First-principles data

We ran PET-OMat-S (machine-learned potential) on Pb_Y in M'-YTaO4 (1 in 4) and found that its ΔE_sub is 7.5 eV.
When Al_In (site 1 of 2) in a sheet of In2 Te3 (1 in 14) is calculated with GGA-PBEsol (remark: doubtful: the result may have an error that comes from the set-up or the analysis), the ΔE_sub is 0.2 eV.
We ran HSE on Tl_In (site 1 of 2) in tetragonal Au1 In3 Mg12 (P4/mmm) (1 in 6) and found that its ΔE_sub is 0.2 eV.
We ran r2SCAN+rVV10 on P_Se (site 2 of 3) in monoclinic Cd1 Mg2 Se3 (Cc) (1 in 18) (remark: doubtful: it includes the strain energy of another functional's geometry) and found that its ΔE_sub is 3.0 eV.
We ran MACE-MPA-0 (machine-learned potential) on Cd_Tl (site 1 of 2) in tetragonal I4 S1 Tl6 (P4/mnc) (1 in 24) and found that its ΔE_sub is 0.8 eV.
When Bi_Sn in rhombohedral I6 Sn1 Sr2 (R-3m) (1 in 4) is calculated with LDA (remark: doubtful: it includes the strain energy of another functional's geometry), the ΔE_sub is 1.4 eV.
When Br_C in rock salt NbC (Fm-3m) (1 in 16) is calculated with GGA-PBEsol, the ΔE_sub is 3.2 eV.
We ran GGA-PBEsol on I substituting for Se (site 1 of 2) in Hg2Zn2SeTe3 (Pm) (1 in 4) and found that its ΔE_sub is 0.5 eV.
When S substituting for C in V2AlC MAX phase (P63/mmc) (1 in 8) is calculated with HSE, the ΔE_sub is 1.7 eV.
We ran AM05 on As_Se in tetragonal Hg2 S1 Se1 (I-42d) (1 in 10) (remark: doubtful: it includes the strain energy of another functional's geometry) and found that its ΔE_sub is 1.2 eV.
We ran HSE on Bi substituting for Sb in Zr3Ti3GaSb2 (P-62m) (1 in 6) and found that its ΔE_sub is 1.0 eV.
When vanadium incorporated on the Mo sublattice (next to 1 S, 2 Se and 3 Te) in monoclinic Mo3 S2 Se1 Te3 (Cm) (1 in 15) is calculated with HSE (remark: doubtful: it includes the strain energy of another functional's geometry), the ΔE_sub is 0.1 eV.
When Cu_Pd (site 2 of 2) in orthorhombic Na2 O4 Pd3 (Immm) (1 in 12) is calculated with GGA-PBEsol, the ΔE_sub is -0.1 eV.
We ran r2SCAN+SOC on Hf_Nb in tetragonal Mo5 Nb2 Ta1 (I4/mmm) (1 in 8) (remark: doubtful: it includes the strain energy of another functional's geometry) and found that its ΔE_sub is 0.3 eV.
We ran PET-OMat-S (machine-learned potential) on Ba_K in monoclinic K1 O3 Ta1 (C2/c) (1 in 8) and found that its ΔE_sub is -1.7 eV.
We ran GGA-PBEsol on Sb_Se in tetragonal Ag1 In2 Mn1 Se4 (I-42m) (1 in 16) and found that its ΔE_sub is 0.7 eV.
We ran PET-OMat-S (machine-learned potential) on Pd_Pt in tetragonal Hf1 Mg1 Pt2 Sr1 (I-4m2) (1 in 10) and found that its ΔE_sub is 0.8 eV.
When Se substituting for S (site 2 of 3) in Pb2STe (P1) (1 in 6) is calculated with LDA (remark: doubtful: it includes the strain energy of another functional's geometry), the ΔE_sub is 0.2 eV.
We ran HSE on Ta substituting for W (site 1 of 4) in W4STe7 (P1) (1 in 8) (remark: doubtful: it includes the strain energy of another functional's geometry) and found that its ΔE_sub is -0.9 eV.
When Se_Br (next to 6 K) in trigonal Br3 Cs1 K2 (P-3m1) (1 in 12) is calculated with r²SCAN, the ΔE_sub is 3.0 eV.
We ran r2SCAN+D3(BJ)-ATM on B_C (site 1 of 2) in monoclinic C1 Ge1 Si1 (Cm) (1 in 12) and found that its ΔE_sub is -1.3 eV.
When Zn_Al (next to 2 P and 2 Sb) in triclinic Al2 Ga6 P7 Sb1 (P1) (1 in 4) is calculated with BLYP (remark: doubtful: it includes the strain energy of another functional's geometry), the ΔE_sub is 1.0 eV.
We ran PET-OMat-S (machine-learned potential) on Nb_Sc in thortveitite-type Sc2Si2O7 (1 in 6) and found that its ΔE_sub is 4.9 eV.
We ran r²SCAN on Fe substituting for Co in Co2NiAgAl4 (C2/m) (1 in 8) and found that its ΔE_sub is -0.3 eV.
When As_S in orthorhombic Cu2 Rb2 S1 Te1 (Amm2) (1 in 6) is calculated with r2SCAN+D3(BJ)-ATM, the ΔE_sub is 2.3 eV.
When Al_B in tetragonal B4 Ba1 Pt4 (I4/m) (1 in 12) is calculated with HSE, the ΔE_sub is -0.6 eV.
We ran optPBE-vdW on Pb_Mg (site 2 of 3) in monoclinic Mg9 Sr1 Y2 (C2/m) (1 in 27) (remark: doubtful: it includes the strain energy of another functional's geometry) and found that its ΔE_sub is -0.6 eV.
When Ge_As (7-fold site) in orthorhombic As2 Ca1 (Pnma) (1 in 16) is calculated with GGA-PBEsol, the ΔE_sub is 0.5 eV.
When Te_P (site 1 of 2) in hexagonal Ca1 P1 (P-62m) (1 in 18) is calculated with HSE (remark: doubtful: it includes the strain energy of another functional's geometry), the ΔE_sub is 0.8 eV.
When K_Sr in monoclinic O6 Sr1 V2 (C2/m) (1 in 6) is calculated with GGA-PBEsol, the ΔE_sub is 4.9 eV.
We ran r2SCAN+SOC on Sn substituting for Bi in Cu4BiP10 (R3m) (1 in 4) (remark: doubtful: it includes the strain energy of another functional's geometry) and found that its ΔE_sub is -0.7 eV.
We ran PET-OMat-S (machine-learned potential) on Mg_In (8-fold site) in tetragonal In5 La9 Ru4 (I4/mmm) (1 in 10) and found that its ΔE_sub is 0.9 eV.